First-principles data

According to DFT-r2SCAN, hexagonal Al3Hf16N12Cl (space group P63/mmc) (no spin) has a formation enthalpy of -1.49 eV per atom. At the vdW-DF-cx level, Sn2P2S6 (space group R-3) shows a formation enthalpy of -0.34 eV per atom. According to DFT-PBEsol, triclinic WPd72Si23 (space group P1) has a formation enthalpy of -0.61 eV per atom. At the HSE06+D3 level, tetragonal CuGa2AsTe2 (space group I-4m2) shows a formation enthalpy of -0.35 eV per atom. At the DFT-r2SCAN level, tetragonal Sr2Cu6P5 (space group I4/mmm) shows a formation enthalpy of -0.53 eV per atom. At the r2SCAN+rVV10 level, sulvanite-type Cu3VTe4 (space group P-43m) shows a formation enthalpy of -0.28 eV per atom. In experiments on SnO2 (tetragonal, P42/mnm), the formation enthalpy is -580.7 kJ/mol (298 K). According to r2SCANh, alpha-PbO2-type SnO2 (space group Pbcn) has a formation enthalpy of -1.85 eV per atom. According to r2SCANh, triclinic ordered AgHg0.125Cd0.375Zn1.5GaS4 (space group P1) has a formation enthalpy of -0.80 eV per atom. According to r2SCAN+rVV10, monoclinic Al8Sb7N (space group C2) has a formation enthalpy of -0.28 eV per atom. According to DFT-PBEsol, cubic CsIr2O6 (space group Fd-3m) has a formation enthalpy of -1.01 eV per atom. At the DFT-r2SCAN level, CuAu8 (space group I4/mmm) shows a formation enthalpy of -0.01 eV per atom. According to DFT-r2SCAN, Ti3V3Ge5 (space group C2/m) has a formation enthalpy of -0.59 eV per atom. According to DFT-HSE06, monoclinic Bi2O2(SO4) (space group C2/c) has a formation enthalpy of -1.34 eV per atom. At the DFT-r2SCAN level, orthorhombic UPtZn (space group Pnma) shows a formation enthalpy of -0.70 eV per atom. According to DFT-r2SCAN, tetragonal Ti2NbBi (space group P42/mmc) has a formation enthalpy of -0.11 eV per atom. At the r2SCAN+rVV10 level, Cd4MnTeSe4 (space group I-4) shows a formation enthalpy of -0.71 eV per atom. At the DFT-r2SCAN level, Sr5Al3F19 (space group I4/m) shows a formation enthalpy of -4.08 eV per atom. At the DFT-r2SCAN level, orthorhombic LaSI (space group Pbca) shows a formation enthalpy of -2.21 eV per atom. At the DFT-PBEsol level, orthorhombic Ti4BeN2 (space group Cmcm) shows a formation enthalpy of -1.27 eV per atom. According to DFT-r2SCAN, monoclinic AuGaTe (space group P21/c) has a formation enthalpy of -0.28 eV per atom. According to r2SCANh, orthorhombic YBi2TaO7 (space group Imma) has a formation enthalpy of -2.44 eV per atom. At the r2SCANh level, tetragonal Sr5Cd3 (space group I4/mcm) shows a formation enthalpy of -0.26 eV per atom. According to r2SCAN+rVV10, rhombohedral ordered Hg0.8Zn0.2S (space group R3m) has a formation enthalpy of -0.33 eV per atom. According to DFT-r2SCAN, Na4MgF6 (space group R-3c) has a formation enthalpy of -3.15 eV per atom.